First-principles data

formula	symmetry	functional	energy separation between the two highest valence bands [eV]
Tl$_{2}$BiSbTe$_{4}$	No. 10	r2SCAN+rVV10	0.34
PdPt3S8	R-3m	r2SCAN+rVV10	0.23
C$_{13}$H$_{12}$N$_{2}$O$_{2}$	No. 2	r2SCAN+rVV10	0.01
Ag3Bi3ZrSe8	R-3m	r2SCAN+rVV10	0.31
SnSe$_{2}$	No. 72	r2SCAN+rVV10	0.00
CsBeAsO$_{4}$	No. 33	DFT (r2SCAN)	0.00
K3VTe4	I-43m	r2SCAN+rVV10	0.00
Cs$_{5}$(AsO$_{4}$)F$_{2}$	No. 38	r2SCAN+rVV10	0.01